| Formula | Space group | Case | Theory | Remark | Result |
|---|---|---|---|---|---|
| MnFe2CoPt2 | P4mm, #99 | (110) facet, 3.7 Å film | PBEsol | - | density of states within about 0.2 eV of the Fermi level 1.116 states/eV per atom; spin polarisation near the Fermi level -41.67 %; largest spin moment on one atom 3.551 μB |
| PtAu3 | Pmmm, #47 | (110) facet, 11.6 Å film | WC | - | density of states within about 0.2 eV of the Fermi level 0.408 states/eV per atom |
| Nb3CN2 | P21 | (110) surface, 8.8 Å film | HSE06 | - | density of states within about 0.2 eV of the Fermi level 0.332 states/eV per atom |
| Ti6Pb2O | P-3m1, #164 | (10-10) facet, 20.6 Å film | r²SCAN | - | density of states within about 0.2 eV of the Fermi level 0.962 states/eV per atom |
| TiV3 | P4/nmm, #129 | (100) facet, 8.9 Å film | PBEsol | - | density of states within about 0.2 eV of the Fermi level 1.290 states/eV per atom |
| Rh2In3 | - | film with its surfaces parallel to the (0001) planes, about 11 Å thick, with Cd for the outermost In | WC | - | density of states within about 0.2 eV of the Fermi level 0.584 states/eV per atom |
| Sc4GaAlN2 | P-6m2, #187 | (11-20) facet, 4.8 Å film | r2SCAN+SOC | - | density of states within about 0.2 eV of the Fermi level 0.638 states/eV per atom |
| CoIn6Bi2 | P-62m, #189 | (10-10) facet, 6.9 Å film | HSE06 | doubtful | density of states within about 0.2 eV of the Fermi level 0.489 states/eV per atom |
| Sc4Bi2O | I4/mmm | (100) surface, 8.6 Å film | r²SCAN | - | density of states within about 0.2 eV of the Fermi level 0.926 states/eV per atom |
| RhCoCu2Al6 | P3m1, #156 | (11-20) facet, 8.1 Å film | HSE03 | doubtful | density of states within about 0.2 eV of the Fermi level 0.379 states/eV per atom |
| CaAu2AgZn2 | P-3m1, #164 | (10-10) facet, 7.7 Å film | r²SCAN | doubtful | density of states within about 0.2 eV of the Fermi level 0.285 states/eV per atom |
| Ta3W2Mo2 | P-1 | (010) surface, 17.9 Å film | PBEsol | - | density of states within about 0.2 eV of the Fermi level 0.673 states/eV per atom |
| Au4Cu | I4/m, #87 | (100) facet, 6.4 Å film | HSE06 | doubtful | density of states within about 0.2 eV of the Fermi level 0.262 states/eV per atom |
| BaCoSi2 | - | film with its surfaces parallel to the (100) planes, about 10 Å thick (on the ordered crystal's own axes), with Sr for the outermost Ba | HISS | - | density of states within about 0.2 eV of the Fermi level 0.344 states/eV per atom |
| Y5HfP6 | C2/m, #12 | (010) facet, 17.6 Å film | PBEsol | - | density of states within about 0.2 eV of the Fermi level 0.192 states/eV per atom |
| MgZn2-type ScTc2 | - | (10-10) facet, 4.5 Å film | GAM | - | density of states within about 0.2 eV of the Fermi level 1.567 states/eV per atom |
| NiSn6Bi | C2/m, #12 | (110) facet, 10.3 Å film | LDA | - | density of states within about 0.2 eV of the Fermi level 0.479 states/eV per atom |
| NiAl12 | Im-3, #204 | (001) facet, 11.2 Å film | HSE12s | doubtful | density of states within about 0.2 eV of the Fermi level 0.344 states/eV per atom |
| W4C3 | R-3m, #166 | - | TM | - | density of states within about 0.2 eV of the Fermi level 0.461 states/eV per atom |
| MgAu2Sn | Fm-3m, #225 | (110) facet, 7.1 Å film | MVS | doubtful | density of states within about 0.2 eV of the Fermi level 0.294 states/eV per atom |
| Mg4YPt5 | P4/mmm, #123 | (110) facet, 9.4 Å film | r2SCAN+SOC | - | density of states within about 0.2 eV of the Fermi level 0.225 states/eV per atom |
| BaAg2Bi2 | P4/nmm, #129 | (100) facet, 7.4 Å film | r²SCAN | - | density of states within about 0.2 eV of the Fermi level 0.478 states/eV per atom |
| scandium monogermanide | I4_1/amd, #141 | (001) facet, 10.0 Å film | HISS | - | density of states within about 0.2 eV of the Fermi level 0.575 states/eV per atom |
| Mg5LaAg4 | P4/mmm, #123 | (110) facet, 9.3 Å film | HSE06 | - | density of states within about 0.2 eV of the Fermi level 0.414 states/eV per atom |